Calculated properties

| formula | space group | case | functional | remark | result |
|---|---|---|---|---|---|
| diamond cubic Si | Fd-3m | N on Si's site, net spin 1 μB at charge 0 and 0 μB at charge -1 | HSE06 | - | ΔQ in the one-dimensional configuration coordinate diagram (0/-1) 1.99 amu^½ Å; maximum atomic displacement between charge states 0 and -1 0.27 Å |
| monoclinic hafnium oxide | - | Mo_i defect, net spin 0 μB at charge +6 and 1 μB at charge +5 | r2SCAN | an unsure charge correction; one charge would lose its carrier to a band | ΔQ in the one-dimensional configuration coordinate diagram (+6/+5) 2.03 amu^½ Å; maximum atomic displacement between charge states +6 and +5 0.10 Å |
| wurtzite GaN | P63mc | Ca on Ga's site next to a vacancy of N, net spin 0 μB at charge +2 and 1 μB at charge +1 | HSE06 | - | ΔQ in the one-dimensional configuration coordinate diagram (+2/+1) 3.93 amu^½ Å; maximum atomic displacement between charge states +2 and +1 0.26 Å |
| beta-Si3N4 | P63/m | As on N's site, on the N site with 3 Si neighbours at a mean 1.74 Å, net spin 1 μB at charge -3 and 0 μB at charge -4 | HSE06 | it has rearranged away from the named sites; one charge is never the lowest (negative U); an unsure charge correction | ΔQ in the one-dimensional configuration coordinate diagram (-3/-4) 3.81 amu^½ Å; maximum atomic displacement between charge states -3 and -4 0.35 Å |